DFT results

When tetragonal Sr₂MnSnO₆ [I4/m, #87] is calculated with revM06, the largest local spin magnetic moment μ_spin is 3.053 Bohr magnetons.

We ran HSE06+D3(BJ) on rhombohedral HfSn₂S₆ [R3̄, #148] (under 2 GPa) and found that its calculated smallest valence-to-conduction band gap at the same k-point is 1.762 eV.

When rhombohedral SrRuPb₂O₆ [R3̄, #148] is calculated with OFR2, the magnetic moment per atom is 0.19 Bohr magnetons per atom.

We ran GW (G0W0 from PBEsol) on tetragonal Li₂TlGaS₄ [I4̄, #82] and found that its calculated energy band gap is 2.96 eV.

When tetragonal Zn₂GaPN₄ [I4̄, #82] is calculated with PET-MAD-S 1.6 (machine-learned potential), the bulk modulus B is 189 GPa.

When lautite (CuAsS) is calculated with r2SCAN (remark: without LO-TO splitting), the highest optical phonon frequency at Γ is 371 cm⁻¹.

When tetragonal rutile tin dioxide (ε_biax = +1.5% in the (100) plane, all other strains zero) is calculated with HSE06, the calculated smallest valence-to-conduction band gap at the same k-point is 2.547 eV, the energy relative to the unstrained structure is 8.356 meV/atom and the ⟨σ∥⟩ (tension positive) is 7.188 GPa. Measurements on unstrained SnO2 (tetragonal, P42/mnm) find a band gap of 3.6 eV.

When cubic Mg₄CuAg₃Sb₄ [P4̄3m, #215] is calculated with r2SCAN, the bulk modulus B is 68 GPa.

When cubic Rb₄ClBr₃ [Pm3̄m, #221] is calculated with r2SCAN (remark: without LO-TO splitting), the highest optical phonon frequency at Γ is 100 cm⁻¹.

We ran vdW-DF3-opt2 on La2AgCuSi2 [P-6m2] and found that its V/N is 22.2 A^3/atom.

When Cs2AgPBr6 [Fm-3m] is calculated with HSE06, the V/N is 32.3 A^3/atom.

When rhombohedral BaMgTe₂ [R3̄m, #166] is calculated with PBEsol, the V/N is 33.2 A^3/atom.

When orthorhombic AgAl₅ [Pmmm, #47] is calculated with r2SCAN, the lattice parameter along the a axis is 2.828 angstrom, the lattice parameter b is 3.996 angstrom, the c-axis length is 8.613 angstrom, the ρ is 4.141 g cm⁻³ and the mean nearest-neighbour (NN) spacing is 2.828 angstrom.

We ran HSE06 on YbLu3Co8 [P-4m2] (remark: doubtful: it includes the strain energy of another functional's geometry) and found that its formation energy is -0.04 eV/atom.

When tetragonal BaAuGaSn₂ [I4mm, #107] is calculated with r2SCAN, the ρλ product along [001] is 32.82 10⁻¹⁶ Ω m².

When tetragonal YZrO₂ [P4/mmm, #123] is calculated with r2SCAN, the density of states within about 0.2 eV of the Fermi energy is 0.431 states/eV per atom, the Fermi velocity averaged over the Fermi surface is 6.286 10⁵ m/s, the direction-averaged ωp is 7.097 eV, the Drude ħω_p (ab-plane component) is 7.508 eV, the bare c-axis plasma frequency ωp,c is 6.196 eV and the direction-averaged ρλ is 7.975 10⁻¹⁶ Ω m².

When trigonal Hf₃NbAl₂ [P3̄m1, #164] is calculated with HSE06, the calculated energy band gap is 0.00 eV.

We ran LDA on orthorhombic BSeCl [Amm2, #38] and found that its calculated smallest valence-to-conduction band gap at the same k-point is 1.649 eV.

When cooperite (platinum(II) sulfide) (uniaxial ε_[100] = -1.5%, ε⊥ = 0) is calculated with PBEsol (remark: without LO-TO splitting), the highest optical phonon frequency at Γ is 487 cm⁻¹.

When triclinic Cu₄Zn₂SiGeSe₅S₃ [P1, #1] is calculated with PBEsol, the hole eff. mass (directional harmonic avg.) is 0.262 m0, the Hill shear modulus is 32.00 GPa, the Hill-averaged Young's modulus is 84.25 GPa, the largest normal-mode wavenumber at the simulation cell's Brillouin-zone center is 464.5 cm⁻¹, the mixing enthalpy with respect to P1 Cu₄Zn₂Si₂Se₅S₃ and P1 Cu₄Zn₂Ge₂Se₅S₃ is -0.671 meV/atom and the Voigt-Reuss-Hill Poisson ratio ν_VRH is 0.317.

When Zr2N2O [I4/mmm] is calculated with WC, the Hill shear modulus is 36.23 GPa, the Hill-averaged Young's modulus is 100.9 GPa, the C11 is 187.8 GPa, the C12 is 134.2 GPa and the C13 is 128.6 GPa.

We ran r²SCAN+SOC on orthorhombic Rh₂PtCu₃ [Amm2, #38] (applied [100]–[010] shear of +2.25%) and found that its density of states within about 0.2 eV of the Fermi energy is 1.077 states/eV per atom, its energy relative to the unstrained structure is 2.015 meV/atom and its shear stress component is 2.229 GPa.

We ran HSE12s on cubic TaOs₂In [Fm3̄m, #225] (remark: doubtful) and found that its calculated energy band gap is 0.28 eV.

We ran HSE06 on SrCaO4 [P2/c] and found that its average distance from Sr to its 8 nearest neighbors is 2.531 angstrom and its average distance from Ca to its 8 nearest neighbors is 2.431 angstrom.

We ran PBEsol on monoclinic Ta₅Ag [P2/m, #10] and found that its density of states within about 0.4 eV of the Fermi energy is 0.982 states/eV per atom and its largest normal-mode wavenumber at the simulation cell's Brillouin-zone center is 184.8 cm⁻¹.

When tetragonal Ti₄AgZn [P4/mmm, #123] is calculated with PBEsol (remark: without LO-TO splitting), the highest optical phonon frequency at Γ is 289 cm⁻¹.

We ran LDA on monoclinic SnC₂O₄ (tin(II) oxalate) [C2/c, #15] and found that its V/N is 12.6 A^3/atom.

We ran r²SCAN+SOC on LaYH4 [P4/nmm] (2 + 2 superlattice) and found that its formation energy is -0.76 eV/atom.

When orthorhombic Pb₂CGe [Fmm2, #42] is calculated with r2SCAN, the formation energy is 0.58 eV/atom.

When C54 TiSi2 [Fddd] (-1.2% biaxial strain in the (001) plane) is calculated with PBEsol+DMFT, the largest persistent d-electron local moment in the paramagnet is 0.056 Bohr magnetons, the largest equal-time local magnetic moment of any d shell is 1.640 Bohr magnetons and the mass enhancement m*/m is 1.092.

When tetragonal Cs₂Ba₂AsSb [P4mm, #99] is calculated with r²SCAN+D4 (remark: without LO-TO splitting), the highest optical phonon frequency at Γ is 118 cm⁻¹.

We ran r2SCAN on cubic La₂Rh [Fm3̄m, #225] and found that its lowest zone-centre optic mode frequency (negative when imaginary) is 75.90 cm⁻¹.